Calculated properties

r2SCAN-D4//ωB97X-D3(BJ) predicts that gaseous LaCl2I (name: dichloroiodolanthanum) has an ionisation energy (vertical) of 9.46 eV.
PBE0-D3(BJ)//ωB97X-D3(BJ) predicts that gaseous Se(SiH3) (name: (silyl)selenium) (remark: not checked against measurements) has an ionisation energy (vertical) of 9.26 eV, an adiabatic ionization potential of 9.08 eV, an EA_v of 2.42 eV, an EA_ad of 2.61 eV and an anion vertical detachment energy of 2.76 eV.
r2SCAN-D4//ωB97X-D3(BJ) predicts that gaseous RuO2F (name: fluorodioxoruthenium) (remark: not checked against measurements; the double hybrid and the other functionals disagree) has an ionisation energy (vertical) of 10.57 eV.
ωB97M-V//ωB97X-D3(BJ) gives gaseous W(CO)4 (name: tetracarbonyltungsten) (remark: not checked against measurements) an ionisation energy (vertical) of 8.03 eV, an EA_v of 1.71 eV, an EA_ad of 1.85 eV and an anion vertical detachment energy of 1.99 eV.
r2SCAN-D4//ωB97X-D3(BJ) gives gaseous GaMe(nPr) (name: methyl(propyl)gallium) (remark: not checked against measurements) an ionisation energy (vertical) of 6.85 eV, an adiabatic ionization potential of 5.81 eV, an EA_v of 0.47 eV, an EA_ad of 0.95 eV and an anion vertical detachment energy of 1.21 eV.
ωB97M-V//ωB97X-D3(BJ) gives gaseous CuCp(thf) (name: (cyclopentadienyl)(tetrahydrofuran)copper) (remark: not checked against measurements) an ionisation energy (vertical) of 6.93 eV.
B2GP-PLYP-D3(BJ)//ωB97X-D3(BJ) predicts that gaseous PbH4 (name: lead tetrahydride) (remark: not checked against measurements) has an ionisation energy (vertical) of 10.97 eV and an AIE (cation is a loosely bound fragment complex) of 8.18 eV.
CCSD(T)//ωB97X-D3(BJ) predicts that gaseous IrF2 (name: iridium difluoride) (remark: not checked against measurements) has an ionisation energy (vertical) of 10.57 eV, an adiabatic ionization potential of 10.53 eV and an EA_ad of 2.78 eV.
ωB97M-V//ωB97X-D3(BJ) predicts that gaseous PCl2(OEt) (name: dichloro(ethoxy)phosphine) (remark: not checked against measurements) has an ionisation energy (vertical) of 10.10 eV, an adiabatic ionization potential of 9.23 eV, an EA_ad of 0.78 eV and an anion vertical detachment energy of 3.07 eV.
ωB97M-V//ωB97X-D3(BJ) gives gaseous AlMeBr (name: bromo(methyl)aluminium) (remark: not checked against measurements) an ionisation energy (vertical) of 7.63 eV, an EA_v of 1.26 eV, an EA_ad of 1.71 eV and an anion vertical detachment energy of 2.06 eV.
B2GP-PLYP-D3(BJ)//ωB97X-D3(BJ) predicts that gaseous Ga(SH)3 (name: tris(sulfanyl)gallium) (remark: not checked against measurements) has an ionisation energy (vertical) of 9.86 eV, an adiabatic ionization potential of 9.37 eV, an EA_ad of 1.00 eV and an anion vertical detachment energy of 2.10 eV.
CCSD(T)//ωB97X-D3(BJ) predicts that gaseous Al(OiPr)2 (name: diisopropoxoaluminium) (remark: not checked against measurements) has an ionisation energy (vertical) of 7.79 eV, an adiabatic ionisation potential (AIP) for forming the rearranged cation of 6.52 eV, an EA_v of 1.11 eV, an EA_ad of 1.63 eV and an anion vertical detachment energy of 2.02 eV.